Computed values

crystal  space group  theory  mean atomic volume [Å^3/atom]
ordered CdSe0.5Te0.5  P3m1, trigonal  GGA-PBE  33.1